Simulation summary

When Zn2Si2As3P (space group C2) is calculated with PBEsol, the average distance d_avg from P to the 4 nearest atoms is 2.311 Å and the average distance d_avg from As to the 4 nearest atoms is 2.401 Å. We ran r2SCAN on In6Ga2PNAs6 (space group P1) and found that its average distance d_avg from P to the 4 nearest atoms is 2.526 Å. When HfZrTiNi4P4 (space group Pm) is calculated with r2SCAN, the average distance d_avg from P to the 4 nearest atoms is 2.316 Å. When Ga2Al2B2AsP5 (space group C2) is calculated with HSE06, the average distance d_avg from P to the 4 nearest atoms is 2.233 Å and the average distance d_avg from As to the 4 nearest atoms is 2.372 Å. When InAl4P2Sb3 (space group Cm) is calculated with HSE06, the average distance d_avg from P to the 4 nearest atoms is 2.435 Å. When In6NSb2PAs2 (space group Cm) is calculated with r2SCAN, the average distance d_avg from P to the 4 nearest atoms is 2.593 Å and the average distance d_avg from Sb to the 4 nearest atoms is 2.811 Å. We ran r2SCAN on Mo4As5P (space group Cm) and found that its average distance d_avg from P to the 4 nearest atoms is 2.459 Å and its average distance d_avg from As to the 4 nearest atoms is 2.539 Å. We ran r2SCAN on Al6N4AsP (space group Cm) and found that its average distance d_avg from P to the 4 nearest atoms is 2.352 Å and its average distance d_avg from As to the 4 nearest atoms is 2.419 Å.